Within r2SCAN + transition-state theory, interstitial H in amorphous In-Ga-Zn-O with an In:Ga:Zn atomic ratio of 2:1:1 (number of atoms: 171, sample index: 8) (remark: a learned potential made the glass; not checked against measurements) is found to have an isotope ratio of diffusion coefficients D_H/D_D at T = 100 °C of 2.0. Within r2SCAN meta-GGA, amorphous indium magnesium oxide (In:Mg = 5:1 in atomic ratio) with interstitial hydrogen (charge state -1, H forms a hydroxyl on an O with three In neighbours (2.25, 2.28, 2.30 Å), nearest other O 1.91 Å from H) (remark: a learned potential made the glass; this method's wavenumbers just missed their lab check) is found to have a calculated harmonic O-H stretch frequency of 3278 cm-1, a d_O-H of 0.988 Å and a net atomic charge of H from Bader analysis of 0.58 e. the ligand redistribution Si(CH3)(OCH3)3(g) + Al(CH3)3(g) → Si(CH3)2(OCH3)2(g) + Al(CH3O)(CH3)2(g) was studied in ωB97M-V//ωB97X-D3(BJ) (remark: not checked against measurements), where its activation enthalpy ΔH‡ at 298 K for the singlet pathway from isolated reactants equals 24.7 kJ mol⁻¹. Within rev-vdW-DF2, the splitting of adsorbed N(CH3)2 into adsorbed CH3NCH2 and one hydrogen adatom on the Al-terminated (001) face of theta-phase CuAl2 precovered with oxygen at an areal density of 13.7 atoms/nm² (supercell area of 1.46 nm²) (remark: this method missed its lab check on clean surfaces' barriers; the surface itself rearranges; the layer rearranges into a lower form than its reference; the layer has a lower arrangement that the search missed; the barrier may be too high, as the path starts above the reactants' lowest state; counts from the reactant's rearranged layer; the top may be too high, as its layer is in a higher form than the reactant's; may include a further rebuilding of the surface) is found to have a reaction barrier measured from the adsorbed reactant of 2.05 eV. Within HSE06 hybrid DFT, N on O's site next to N on O's site in cubic Y2O3 (Ia-3) (charge +3, spin 1/2, about C1 symmetry, nucleus: O with 4 Y at 2.15 to 2.39 Å, 4.01 Å from the atom with the most spin) is found to have a ¹⁷O principal hyperfine coupling constant (smallest in magnitude) of 0.53 MHz, a ¹⁷O principal hyperfine coupling constant (middle by magnitude) of 0.78 MHz, a ¹⁷O HFC principal value A_ii (greatest in magnitude) of -3.83 MHz and an A_iso^core(¹⁷O) of 1.13 MHz. Within rev-vdW-DF2 on r2SCAN+rVV10 geometries, the reaction Ge-Ge + H2 → Ge-H + H-Ge of one molecule with one Ge-Ge bond in amorphous GeSe (at one 2.52 Å bond picked as typical, with the attacked Ge bonded to 4 Ge, and the leaving Ge to 2 Se and 2 Ge at angles of 85°, 114° and 120° to the bond) (remark: the same calculation in r2SCAN+rVV10 missed its lab check on reaction energies; a learned potential made the glass; other bonds change too) is found to have a reaction energy relative to the gas-phase molecule and the pristine glass (negative = exothermic) of 0.80 eV. Within DFT-LDA, perovskite-type SrZrO3 in which 1 Sr are replaced by Bi and 1 Sr by K, per 8 formula units (cell relaxed to zero stress, most favorable configuration found, in space group Pm, pseudocubic coordinate system with a ≤ b ≤ c) (remark: not checked against measurements; functionals give different space groups; the cell is polar, so this may be a frozen ferroelectric's response; includes local shifts around the defects) is found to have an ionic polarisation (point-charge model, formal valences) of 5.8 μC/cm². Within r2SCAN+rVV10, perovskite-type SrZrO3 with 2 La and 1 vacancy, both on the Sr sublattice, per 8 formula units (cell relaxed to zero stress, most favorable configuration found, in space group Pm, pseudocubic coordinate system with a ≤ b ≤ c) (remark: not checked against measurements) is found to have an a of 4.081 Å, a lattice parameter b of 4.082 Å, a unit cell parameter c of 4.110 Å, a volume per f.u. of 68.45 Å^3, a mean octahedron–anion–octahedron bond angle of 155.1 degrees and a maximum absolute deviation of the lattice angles α, β, γ from 90° of 0.4 degrees. An O atom (in C2F3O2; bonded to C, and to Sn of the surface) of the adsorbed product of the step OH* + CF3COOH → O2CCF3* + H2O on hydroxylated rutile SnO2(110), 4.7 OH_t and 4.7 OH_b per nm² (θ = 0.78 nm⁻²) was studied in r2SCAN on r2SCAN+rVV10 geometries (remark: the product may have lower forms), where its net Bader charge of the oxygen atom in the ground state equals -1.25 e, its Bader charge on O in the core-hole state, including the charge of the hole equals -0.73 e and its ΔN_Bader of the adsorbate (core-hole state minus ground state, overestimates charge transfer) equals 0.22. Within PBEsol on rescaled r2SCAN geometries, a B_i center in NbAl3 (I4/mmm) (lowest-energy site, B coordinated by 4 Al and 2 Nb, referenced to α-rhombohedral B) (remark: not checked against measurements) is found to have a dissolution energy neglecting zero-point vibrations of 1.57 eV. A Ga atom (bonded to 5 O; 2.85 Å from the defect) at interstitial H (charge -1; as H on metal; nearest metals Ga at 1.7 Å, In at 2.2 Å, In at 2.8 Å, Ga at 2.9 Å and Ga at 3.1 Å) in amorphous ternary oxide containing indium and gallium in a mole ratio of 2 to 1 was studied in HSE06 on r2SCAN geometries (remark: such values missed their lab check; a learned potential made the glass; the structure isn't a minimum in HSE06; usually not the lowest form at this charge), where its quadrupole interaction constant C_Q of the ⁷¹Ga nucleus equals 21.4 MHz. Nb on Zr's site next to Si on Zr's site in monoclinic ZrO2 (P21/c) (charge 0, spin 1/2, about C1 symmetry, nucleus: Zr with 7 O at 2.03 to 2.31 Å, 3.94 Å from the atom with the most spin) was studied in HSE06 hybrid DFT (remark: hardly checked against measurements for such a metal; the isotropic part is numerically unsure by about 3 MHz; the isotropic part lacks core polarization), where its ⁹¹Zr Fermi contact term A_iso equals -6.01 MHz. Within HSE06 on r2SCAN geometries, an O atom (bonded to 2 Ga and 1 Zn at 1.83 to 1.93 Å) in a-In–Ga–Zn–O with cation ratio In:Ga:Zn = 1:2:1 (non-defective cell, melt-quench realization 7) (remark: such values missed their lab check; a learned potential made the glass) is found to have a ¹⁷O quadrupolar coupling constant C_Q of 5.84 MHz. Within PBEsol on r2SCAN geometries, scandium diffusion via vacancies in Ta2AlC (P63/mmc) (from substitutional Sc on the Al sublattice plus an Al vacancy, the most stable pair having Sc on an Ta site) (remark: the same calculation in r2SCAN missed its lab check; diffusion in real samples may be far faster) is found to have an activation energy of diffusion with equilibrium vacancies, referenced to bulk Al of 4.01 eV. Within HSE06 on r2SCAN geometries, a Ga atom (bonded to 4 O; 3.56 Å from the defect) at an O vacancy (charge +2; the missing O was bonded to 1 In and 2 Ga; nearest metals Ga at 1.9 Å, In at 2.0 Å, Ga at 2.2 Å, In at 2.9 Å and Ga at 3.6 Å) in a-In–Ga–Zn–O with cation ratio In:Ga:Zn = 2:3:1 (remark: such values missed their lab check; a learned potential made the glass; includes a lasting rearrangement of the glass) is found to have a quadrupole interaction constant C_Q of the ⁷¹Ga nucleus of -15.9 MHz. H on S's site in galena (PbS) (Fm-3m) was studied in r2SCAN+rVV10, where its hydrogen Bader net charge at a total defect charge of +1 equals -0.45 e. the reaction Rh(EtCp)(cod)* → Rh(cyclo[C(CHCH3)CHCHCHCH])(cod)* + H* on Rh(111) precovered with 5.7 CO per nm² (1.57 nm² cell, cod: 1,5-cyclooctadiene) was studied in optB88-vdW//rev-vdW-DF2 (remark: the same calculation in rev-vdW-DF2 missed its lab check on clean surfaces' barriers; any barrier to entering the layer is left out), where its apparent activation energy relative to the gas-phase reactant equals -2.28 eV. Within LAK on r2SCAN geometries, an O atom (bonded to 1 In, 1 Ga and 1 Zn; 3.60 Å from the defect) at interstitial H (charge -1; as a hydroxyl; nearest metals Ga at 2.4 Å, In at 2.5 Å, In at 2.8 Å, In at 3.0 Å and In at 3.6 Å) in amorphous In-Ga-Zn oxide (In:Ga:Zn = 3:2:1) (remark: such values missed their lab check; a learned potential made the glass; it may ionize in a larger cell; metals trap two of the electrons, and in HSE06 such forms are almost never as stable as charge +1) is found to have a ¹⁷O quadrupolar coupling constant C_Q of 4.99 MHz. A surface Ti atom (bonded to 5 N, and to Si of the adsorbate; level with the adsorbate-free surface's top heavy atom) beside the adsorbed product of the step Si2H6 → SiH3* + SiH3* on bare TiN(100) (coverage 0.86 per nm²) was studied in r2SCAN+rVV10 (remark: the product may have lower forms), where its minimum bond distance r_min(Ti–N) equals 2.03 Å, its length of the longest titanium–nitrogen bond equals 2.23 Å and its substrate–adsorbate bond distance d(Ti–Si) equals 2.65 Å. A Re_Al center in corundum (Al2O3) (charge +1, spin 3/2, about C3 symmetry, nucleus: O with 4 Al at 1.82 to 1.98 Å, 3.85 Å from the atom with the most spin, mean of 3 alike) was studied in PBEsol on HSE06 geometries, where its isotropic ¹⁷O HFCC equals -1.42 MHz, its axial component of the ¹⁷O hyperfine tensor, (A∥ − A_iso)/2 equals -0.38 MHz, its ¹⁷O C_Q equals 2.14 MHz and its spin density integrated over the atom's Voronoi cell equals 0.004 electrons. Within RPBE//rev-vdW-DF2, Mo(CH3C(O)CHC(CH2)O)(acac) adsorbed on Mo(111) (acac: acetylacetonate) (remark: the same calculation in rev-vdW-DF2 missed its lab check) is found to have an E_f (vs. Mo(s), CH4(g), H2O(g), H2(g)) of 10.28 eV. Within TASK on r2SCAN+rVV10 geometries, an MFM capacitor at V = 0 (film: Pca21 Hf0.5Zr0.5O2 (001), both electrodes: Ti (0001)) (8 cation layers, ordered alloy, hcp Ti strained to match the film, abrupt interfaces, single domain, polarization referenced to cubic fluorite) (remark: not checked against measurements; the film became distorted at an interface) is found to have an electric field across the film thickness (negative when opposing the polarisation) of -3.1 MV/cm. A Zn atom (bonded to 4 O; 3.41 Å from the defect) at an O vacancy holding two H (charge 0; as two H on metals; the missing O was bonded to 1 In and 3 Zn; nearest metals Zn at 1.8 Å, In at 1.8 Å, Zn at 2.2 Å, Zn at 2.7 Å and In at 3.2 Å) in amorphous In-Zn oxide (In:Zn = 1:2) was studied in r2SCAN meta-GGA (remark: not checked against measurements; a learned potential made the glass; with the core hole its sign may differ), where its initial-state zinc 1s core-electron binding energy minus its mean value in the film without defects equals -0.27 eV and its initial-state ΔBE(Zn 1s) vs. the same atom without the defect equals -0.14 eV. Within ωB97X-D3(BJ), the gas-phase ligand exchange SiH2I2 + Al(N(CH3)2)3 → SiHI2N(CH3)2 + AlH(N(CH3)2)2 is found to have a TS entropy at 298 K and 1 bar relative to the separated reactants, singlet path of -185.3 J/(mol K) and a ΔZPE‡, singlet, vs. separated reactants of 6.1 kJ mol⁻¹.